Crystal, Space group, System, Method, Remark, Result
gaseous RhOF2⁻, -, "triplet, anion of: difluorooxorhodium", B2GP-PLYP-D3(BJ)//ωB97X-D3(BJ), "the singlet is spin-contaminated, so the true gap is probably about twice this", electronic energy of the singlet relative to the triplet 0.32 eV
MoCo₂B₄, "Immm, #71", "relaxed using the r2SCAN functional, a the shortest axis and c the longest", r²SCAN + SOC + Boltzmann transport with a constant relaxation time, the same calculation in r2SCAN missed its lab check on Hall coefficients for a constant mean free path; a component's sign depends on the scattering that is assumed, ordinary weak-field Hall coefficient at 295 K (negative if electron-like) (field along a) 0.136 ×10⁻¹⁰ m³/C; ordinary weak-field Hall coefficient at 295 K (negative if electron-like) (field along b) -0.807 ×10⁻¹⁰ m³/C; ordinary weak-field Hall coefficient at 295 K (negative if electron-like) (field along c) 0.595 ×10⁻¹⁰ m³/C; ordinary weak-field Hall coefficient at 295 K (negative if electron-like) (averaged over directions) -0.025 ×10⁻¹⁰ m³/C
the reaction Al(CH3)2* + TaI5* → Al(CH3)2I* + TaI4* on Al-terminated Al3Ta(110), -, -, harmonic transition-state theory on optB88-vdW//rev-vdW-DF2, the same calculation in rev-vdW-DF2 missed its lab check on barriers; a lower minimum lies just before the saddle; further bonds break past the saddle, "log10 of the forward rate constant in s⁻¹ (200 °C, per site at unit coverages) 13.0; log10 of the forward rate constant in s⁻¹ (300 °C, per site at unit coverages) 13.1; log10 of the forward rate constant in s⁻¹ (400 °C, per site at unit coverages) 12.9"
the gas-phase dissociative electron attachment e⁻ + C2F3I → CFI + CF2⁻, -, parent molecule: trifluoroiodoethylene, CCSD(T)//ωB97X-D3(BJ), not checked against measurements, thermochemical threshold energy at 0 K 3.51 eV
gaseous CrO2Cl, -, name: chlorodioxochromium, ωB97M-V//ωB97X-D3(BJ), not checked against measurements; spin-contaminated, anion vertical detachment energy 4.03 eV
gaseous SiF3(OSiMe3)⁻, -, "doublet, anion of: trifluoro(trimethylsiloxy)silane", ωB97X-D3(BJ), the ion is at best metastable, zero-point energy 3.370 eV
β-Ga2O3, C2/m, "C on O's site next to a vacancy of O, charge +1, spin 1/2, on the O site with 3 Ga at a mean 1.91 Å and the O site with 4 Ga at a mean 2.01 Å, about Cs symmetry, nucleus: O with 3 Ga at 1.82 to 1.96 Å, 2.82 Å from the atom with the most spin, mean of 2 alike", DD-PBE0 on HSE06 geometries, this charge is never the stable one, isotropic ¹⁷O hyperfine coupling a -26.4 MHz; axial ¹⁷O hyperfine coupling b (A∥ = a + 2b) -3.84 MHz; quadrupole coupling eQVzz/h of ¹⁷O 6.54 MHz; net spin on the atom (in its Voronoi cell) 0.025 electrons
gaseous ZnEt(CF3), -, name: ethyl(trifluoromethyl)zinc, binary-encounter-Bethe (BEB) theory on Hartree-Fock orbitals with an ωB97M-V threshold, not checked against measurements, total electron-impact ionization cross section at 10 eV 0.00843 Å²; total electron-impact ionization cross section at 12 eV 0.261 Å²; total electron-impact ionization cross section at 15 eV 0.894 Å²; total electron-impact ionization cross section at 20 eV 2.74 Å²; total electron-impact ionization cross section at 30 eV 6.43 Å²; total electron-impact ionization cross section at 50 eV 10.2 Å²
gaseous iPrOH, -, name: isopropanol, PBE0-D3(BJ)//ωB97X-D3(BJ), -, vertical ionization energy 10.20 eV; adiabatic ionization energy 9.70 eV
"thermal ALD of Mo on Mo(110) from Mo(C6H6)2, then HCOOH", -, "doses: 10 Pa for 2 s then 100 Pa for 10 s, with 5 s purges", a mean-field microkinetic model on rev-vdW-DF2 (worse than guessing on published processes), "this model missed its lab check; the model has no sink for the precursor's carbon, so any that stays limits growth; saturation is unsure, as dense layers rebuild the surface; no growth of Mo, with solid C favoured; that may be false, as this functional puts deposition too far uphill; the precursor alone deposits more if its residues can form a compound; a gap in growth may be false, as a full layer can jam in the model", net Mo growth per cycle (400 °C) 0.00 atoms/nm²
cassiterite (tin dioxide), -, "Al_{Sn}–F_{O} pair, charge 0, atom: Al with 5 O at 1.83 to 1.93 Å and 1 F at 2.25 Å, part of the defect", PBEsol ΔSCF on r²SCAN geometries, "such values missed their lab check, which had only other elements", core-level Al 2p binding-energy shift (relative to Al on Sn's site at charge -1) 0.45 eV
alpha-aluminum oxide, "R-3c, #167", "C_{Al}–F_{O} pair, q = 0, point group C1", RPBE at r²SCAN's lattice, -, mean distance from C to 3 O neighbours (for the defect's C) 1.507 Å; mean distance from F to 2 Al neighbours (for the defect's F) 1.865 Å
aqueous cleavage of the Si-O bond of Si(OH)3-OH by NH2OH (by its O), -, "plus 3 explicit H2O, etchant conc. 1 M, proceeding associatively", PBE0-D3(BJ)/SMD//B3LYP-D4, this method missed its lab check, "Gibbs energy barrier at 25 °C (largest rise from the reactants or any minimum reached first) 73.4 kJ/mol; log10 of the Eyring rate per bond in s⁻¹ (25 °C, 1 mol/L of etchant) -0.1"
methylated amorphous SiO₂ with 2.8 Si-CH₃/nm² and 1.4 OH/nm² (model of SiOCH), -, "reaction O-H* + Ru(EtCp)2 → O-Ru(EtCp)* + EtCpH (Ru(EtCp)2 = bis(ethylcyclopentadienyl)ruthenium) at a full inhibitor layer of HCOOH (bound by HCOOH + OH* → CHO2* + H2O; 1.4 per nm²), less one molecule per cell,, 1.45 nm² surface unit cell, gas-phase pressure of 10 Pa", transition-state theory on ωB97M-V//r²SCAN+rVV10, not checked against measurements; one patch of a glass that a learned potential made; the slab may have a lower form; with estimated vibrations, Arrhenius activation energy of the reaction from the adsorbed state (250 °C) 2.69 eV; log10 of the rate constant of the reaction from the adsorbed state in s⁻¹ (250 °C) -12.8; log10 of the reverse rate constant in s⁻¹ (250 °C) 7.0; Arrhenius activation energy of desorption of the gaseous product (250 °C) 1.17 eV; log10 of the rate constant of desorption of the gaseous product in s⁻¹ (250 °C) 8.0; log10 of the reaction probability per collision (250 °C) -25.0
ruthenium, "P6₃/mmc, #194", "uniaxial tension along [2-1-10] superimposed on a constant hydrostatic pressure of 8 GPa, other stress components relaxed, stress and strain relative to the hydrostatic state", DFT-r2SCAN, -, "lowest phonon frequency (over a small supercell's wavevectors without the translations, negative if imaginary, at 10% tensile strain) 1.79 THz"
"aqueous conversion of [Ni(C4H4O5)(H2O)5] (octahedral, triplet, ligand bound by 1 carboxyl O, protonated at alcohol O) to [Ni(C4H4O5)(H2O)3] (octahedral, triplet, ligand bound by 1 alcohol OH and 2 carboxyl O, protonated at coordinated alcohol O)", -, "balanced by liquid water; ligand, in any protonation state: L-malate", LC-ωPBE-D3(BJ)/SMD//B3LYP-D4 with no outer waters, not checked against measurements, standard Gibbs energy change at 25 °C -22.1 kJ/mol
gaseous YCl3(SMe2), -, name: trichloro(dimethyl sulfide)yttrium, r²SCAN-D4//ωB97X-D3(BJ), "not checked against measurements; not a one-electron transition, so may not be a spectrum's first strong band", anion vertical detachment energy (the anion is in loosely held pieces) 4.54 eV
silicon, "Fd-3m, #227", "Si PKA, struck atom bonded to 4 Si, 144 atoms per cell, 0 K, momentum transfer along [-1 -0.52 -0.09], 43° off the direction to a bonded atom, Si lying 3.7 Å downrange at a lateral offset of 1.2 Å", r²SCAN molecular dynamics, "not checked against measurements; may be too low, as the damage wasn't relaxed; from the kinematics of one head-on collision with a free atom", minimum Xe ion energy to give the threshold recoil (for any lasting damage) 58.9 eV; minimum electron energy to give the threshold recoil (for any lasting damage) 331 keV
amorphous InGaZnO_x (In/Ga/Zn molar ratio 3/1/2), -, "In atom (bonded to 5 O at 2.06 to 2.24 Å), sample 3, generated by quenching, no defect introduced", DFT-r2SCAN, "such values missed their lab check, which had only other elements; a learned potential made the glass", quadrupole coupling C_Q of ¹¹⁵In 269 MHz; field-gradient asymmetry η 0.76
tetragonal (P42/nmc) ZrO2 with La on 12.5% of the cation sites and compensating vacancies on 3.12% of the O sites, -, "clamped to the polar phase's (001) plane at 0% biaxial strain, in its own lowest orientation, one quasi-random Zr28La4O62 cell", DFT-PBEsol, "not checked against measurements; the tetragonal cell is distorted, and is tetragonal only on average", shortest edge of the pseudocubic cell 5.127 Å; middle edge of the pseudocubic cell 5.134 Å; longest edge of the pseudocubic cell 5.257 Å
gaseous BrF3, -, -, PBE0-D3(BJ), -, dipole moment 1.29 D; HOMO energy -9.41 eV; calculated HOMO-LUMO gap 5.46 eV; zero-point energy 16.3 kJ/mol; standard entropy at 298 K 295 J/(mol K); harmonic wavenumber of the strongest infrared band 620 cm-1
CoCp(CO) adsorbed on Co(0001), -, -, rev-vdW-DF2, -, net Bader charge on the adsorbate -0.46 e; work function change on adsorption (one adsorbate per 0.85 nm²) -0.77 eV; highest harmonic wavenumber of the adsorbate 3153 cm-1
"Pca2₁ HfO₂ with 6.25% Gd on cation sites, compensated by vacancies on 1.56% of O sites", -, "(001) film, equibiaxial strain -2%, one SQS realization, cell contents Hf₃₀Gd₂O₆₃", r²SCAN+rVV10, -, volume per cation site 32.67 Å³; mean polar displacement of the anions from their fluorite sites 0.286 Å; mean in-plane stress (positive if tensile) -9.9 GPa
"hydroxylated monoclinic ZrO2(001), with 7.5 bridging OH per nm²", -, "reaction O-H* + HfCp(NMe2)3 → O-Hf(C5H5)(NMe2)2* + HNMe2 (first ligand exchange), 1.07 nm² cell", HSE06-D3(BJ)//r²SCAN+rVV10, not checked against measurements, "reaction energy (from the separated reactants to the separated products) -2.01 eV; reaction energy (from the separated reactants to the separated products, at the best site found) -2.45 eV; reaction energy (from the separated reactants to the adsorbed products, before desorption) -1.78 eV"
CaAg2Ge2, I4/mmm, r2SCAN structure, r²SCAN + SOC + Boltzmann transport with a constant mean free path, not checked against measurements, "transverse orbital magnetoresistance Δρ/ρ (averaged over three axes, with field times mean free path at 100 T nm) 0.65 %; transverse orbital magnetoresistance Δρ/ρ (averaged over three axes, with field times mean free path at 1000 T nm) 22 %; longitudinal orbital magnetoresistance Δρ/ρ (averaged over three axes, with field times mean free path at 100 T nm) 0.29 %; longitudinal orbital magnetoresistance Δρ/ρ (averaged over three axes, with field times mean free path at 1000 T nm) 12 %"
gaseous ZnEt2(NMe3), -, name: diethyl(trimethylamine)zinc, ωB97M-V//ωB97X-D3(BJ), -, change in the cation's energy on relaxing from the neutral's geometry -0.86 eV
"a-InGaZnO₄ (low density, 5.24 g/cc)", -, "H atom (neighbours In at 1.80 Å (which has 4 O), In at 2.22 Å (5 O); nearest O at 2.63 and 2.67 Å) at an O vacancy holding one H (charge +1; as H on metal; the missing O was bonded to 2 In and 2 Zn; nearest metals In at 2.0 Å, Zn at 2.2 Å, In at 2.2 Å, Zn at 2.3 Å and Ga at 3.4 Å)", DFT-r2SCAN, "such values missed their lab check, which had only other elements; a learned potential made the glass", quadrupole coupling C_Q of ²H 0.047 MHz; field-gradient asymmetry η 0.26
isolated slab with 6 metal-atom layers built from bulk P42/nmc HfO₂ in the (101) orientation, -, "hkl for a 3.6 × 3.6 × 5.2 Å cell, adsorbate-free, 2 Hf → Sm substitution + 1 O vacancy per 45 Å² cell, Sm in cation layer 1 from the surface", one-shot HSE06 on r²SCAN+rVV10 orbitals and geometries, the same calculation in r2SCAN+rVV10 missed its lab check; the doped film is only metastable; the doped film is only metastable with the dopants in the middle, segregation energy from the film's middle (negative if favorable) -0.851 eV per Sm
Si dangling bond (backed by three N) near the interface of SiO2 on Si3N4, -, "depth in a-Si₃N₄ = 6.8 Å, relative to interface 1", DFT-HSE06, one site in one model, "net spin moment (charge state 0) 1 μB; length of the Si atom's shortest bond, to N (charge state 0) 1.729 Å; intrinsic atomic orbital (IAO) charge of the Si atom (charge state 0) 1.07 e; largest Hirshfeld spin of one atom, on Si (charge state 0) 0.54 μB"
"acetic acid adsorbed on AlN(0001), with NH2 on three in four of the top Al atoms and NH3 on the rest", -, "coverage 1.00 per nm², reacted: split into C2H3O2 (unbound) and H (on N), 1 O-H bond opened", rev-vdW-DF2//r²SCAN+rVV10, not checked against measurements; the slab has an unscreened polarization field; other products may be lower, reactive adsorption energy from the gas (negative if exothermic) -0.80 eV
a-Si:H with 10 at.% H (H₁₂Si₁₀₈ model), -, "reaction Si-H + HF → Si-F + H2 of one molecule with one Si-H bond, at one 1.49 Å bond picked for a low transition state, with the attacked Si bonded to H at 1.49, H at 1.49, Si at 2.30 and Si at 2.30 Å, and the leaving H to Si at 1.49 Å, the 2nd of 2 such, before the molecule comes", r²SCAN+rVV10, a learned potential made the glass, Bader charge of the attacked Si 1.36 e; Bader charge of the leaving H -0.63 e
reaction between surface-bound PtCl₂(CO)₂ and SiH₃ yielding PtCl(CO)₂ and SiH₃Cl adsorbates on the Si-terminated (011) face of PtSi (axes chosen so that b < a < c), -, -, harmonic transition-state theory on optB88-vdW//rev-vdW-DF2, "the same calculation in rev-vdW-DF2 missed its lab check on barriers; a pose with a barely broken bond is lower; the barrier may be far too high, as the path may not begin at the reactant's lowest pose; further bonds break past the saddle", "log10 of the forward rate constant in s⁻¹ (200 °C, per site at unit coverages) 8.1; log10 of the forward rate constant in s⁻¹ (300 °C, per site at unit coverages) 8.8; log10 of the forward rate constant in s⁻¹ (400 °C, per site at unit coverages) 9.2"